With PBEsol, we obtain for Li2CN2 (I4/mmm, #139) ((001) biaxial strain, ε = +1.5%) an electron effective mass m* of 0.77 m_e.

Calculations on KLaTe2 (R-3m) with LDA yield an electron effective mass m* of 0.48 m_e.

Calculations on rock-salt BaS (Fm-3m) (-0.75% biaxial strain in the (111) plane) with revPBE yield an electron effective mass m* of 0.45 m_e.

With GLLB-SC, we obtain for MgZn2S2Se (I-4m2, #119) an electron effective mass m* of 0.21 m_e.